With r²SCAN, we obtain for Ni2PtSi (space group P4/mmm, No. 123) a Ni–Ni nearest-neighbor distance of 2.55 Å and a shortest Pt–Si bond length of 2.55 Å. With r²SCAN, we obtain for YZnGa (space group Immm) a shortest Zn–Ga bond length of 2.51 Å and a shortest Y–Zn bond length of 3.10 Å. Calculations on Zr3Rh5 (space group Cmcm) with r²SCAN yield a shortest Zr–Rh bond length of 2.59 Å and a Rh–Rh nearest-neighbor distance of 2.79 Å. With r2SCAN+rVV10, we obtain for La2SnI2 (space group P-3m1, No. 164) a shortest La–Sn bond length of 3.22 Å and a shortest La–I bond length of 3.31 Å. With r2SCAN+U+rVV10, we obtain for RbCuMoBr6 (space group C2, No. 5) a shortest Cu–Br bond length of 2.46 Å, a shortest Mo–Br bond length of 2.59 Å and a shortest Rb–Br bond length of 3.35 Å. With r2SCAN+rVV10, we obtain for Rb3Np2PuTe6 (space group P-31m, No. 162) a shortest Pu–Te bond length of 3.17 Å, a shortest Np–Te bond length of 3.18 Å and a shortest Rb–Te bond length of 3.68 Å. With r²SCAN, we obtain for Sr2Rh3CuSn4 (space group P-4m2, No. 115) a shortest Cu–Sn bond length of 2.63 Å, a shortest Rh–Sn bond length of 2.63 Å and a shortest Sr–Rh bond length of 3.43 Å. Calculations on CrTi2Te4 (space group C2/m, No. 12) with r²SCAN yield a shortest Ti–Te bond length of 2.75 Å and a shortest Cr–Te bond length of 2.83 Å. Calculations on La3Cu4Ga4 (space group Immm, No. 71) with r²SCAN yield a shortest Cu–Ga bond length of 2.49 Å and a shortest La–Cu bond length of 3.20 Å. With r²SCAN, we obtain for Ni5Rh2Cu (space group I4/mmm) a shortest Ni–Cu bond length of 2.47 Å, a Ni–Ni nearest-neighbor distance of 2.47 Å and a shortest Ni–Rh bond length of 2.56 Å. With r²SCAN, we obtain for Tm2Cu2O5 (space group Pna21, No. 33) a shortest Cu–O bond length of 1.92 Å and a shortest Tm–O bond length of 2.18 Å. With r²SCAN, we obtain for SrY2GeN4 (space group Cmcm) a shortest Ge–N bond length of 1.82 Å, a shortest Y–N bond length of 2.29 Å and a shortest Sr–N bond length of 2.73 Å. Calculations on Y3ScSb2 (space group Immm) with r2SCAN+rVV10 yield a shortest Y–Sc bond length of 3.11 Å, a shortest Sc–Sb bond length of 3.12 Å and a shortest Y–Sb bond length of 3.13 Å. With r²SCAN, we obtain for Sc6AsSe5 (space group C2/m, No. 12) a shortest Sc–As bond length of 2.62 Å and a shortest Sc–Se bond length of 2.74 Å. Calculations on Sr2AgSn3 (space group Cm, No. 8) with r²SCAN yield a shortest Ag–Sn bond length of 2.86 Å and a shortest Sr–Sn bond length of 3.45 Å. With r²SCAN, we obtain for Ca3CuGe3 (space group C2/m, No. 12) a shortest Cu–Ge bond length of 2.53 Å, a Ge–Ge nearest-neighbor distance of 2.55 Å and a shortest Ca–Ge bond length of 3.02 Å. With r²SCAN, we obtain for Mg4PtAu (space group R-3m, No. 166) a shortest Mg–Pt bond length of 2.67 Å and a shortest Mg–Au bond length of 2.76 Å. With r²SCAN, we obtain for NbNi4Zn5 (space group P4/mmm, No. 123) a shortest Ni–Zn bond length of 2.46 Å and a shortest Nb–Zn bond length of 2.80 Å. Calculations on C17H13BrN4O2 (space group P-1, No. 2) with r2SCAN+rVV10 yield a shortest C–H bond length of 1.08 Å, a shortest C–N bond length of 1.15 Å, a shortest C–O bond length of 1.22 Å, a C–C nearest-neighbor distance of 1.38 Å and a shortest C–Br bond length of 1.90 Å. With r²SCAN, we obtain for RbAg2(CO3)2 (space group P-1, No. 2) a shortest C–O bond length of 1.27 Å, a shortest Ag–O bond length of 2.13 Å and a shortest Rb–O bond length of 2.81 Å. With r²SCAN, we obtain for TaCuAu (space group P-6m2, No. 187) a shortest Cu–Au bond length of 2.56 Å and a Ta–Ta nearest-neighbor distance of 2.71 Å. With r2SCAN+rVV10, we obtain for SrAc2Se4 (space group I-42d, No. 122) a shortest Ac–Se bond length of 3.14 Å and a shortest Sr–Se bond length of 3.14 Å. With r²SCAN, we obtain for U2Co2Sn (space group P4/mbm, No. 127) a shortest U–Co bond length of 2.70 Å and a shortest Co–Sn bond length of 2.82 Å. With r²SCAN, we obtain for Pr3Si2S8I (space group C2/c, No. 15) a shortest Si–S bond length of 2.11 Å, a shortest Pr–S bond length of 2.92 Å and a shortest Pr–I bond length of 3.29 Å. With r2SCAN+U+rVV10, we obtain for Rb2CuBrCl3 (space group Aea2) a shortest Cu–Cl bond length of 2.26 Å, a shortest Cu–Br bond length of 2.53 Å and a shortest Rb–Cl bond length of 3.30 Å. Calculations on C22H28I4N4O2PtS2 (space group P-1, No. 2) with r2SCAN+rVV10 yield a shortest N–H bond length of 1.01 Å, a shortest H–C bond length of 1.08 Å, a shortest C–O bond length of 1.23 Å, a shortest N–C bond length of 1.32 Å, a C–C nearest-neighbor distance of 1.38 Å and a shortest C–S bond length of 1.70 Å. Calculations on CeTiV2O6 (space group P1, No. 1) with r2SCAN+U yield a shortest Ti–O bond length of 1.92 Å, a shortest V–O bond length of 1.93 Å and a shortest Ce–O bond length of 2.29 Å. Calculations on Y12MgCu6 (space group Im-3) with r²SCAN yield a Cu–Cu nearest-neighbor distance of 2.42 Å, a shortest Y–Cu bond length of 2.74 Å and a shortest Y–Mg bond length of 3.51 Å. With r²SCAN, we obtain for CoNi2Zn3 (space group Cmmm, No. 65) a shortest Ni–Zn bond length of 2.47 Å and a shortest Co–Zn bond length of 2.52 Å. Calculations on Pd2AsO4 (space group P-1, No. 2) with r²SCAN yield a shortest As–O bond length of 1.80 Å and a shortest Pd–O bond length of 1.97 Å. With r²SCAN, we obtain for CuIrS2 (space group P21/m, No. 11) a shortest Cu–S bond length of 2.15 Å and a shortest Ir–S bond length of 2.36 Å. With r²SCAN, we obtain for Rh2Pt8Sn (space group C2/m, No. 12) a shortest Rh–Pt bond length of 2.72 Å, a Pt–Pt nearest-neighbor distance of 2.75 Å and a shortest Pt–Sn bond length of 2.80 Å.